Computed values

| compound | space group | system | method | result |
|---|---|---|---|---|
| WVN2 | P-3m1 | (10-10) surface, 4.9 Å film | GGA-PBE | theoretical VBM–CBM gap 0.00 eV |
| MgCd$_{4}$STe$_{4}$ | Cm | - | r²SCAN | ΔH$_{f}$ -0.70 eV/atom |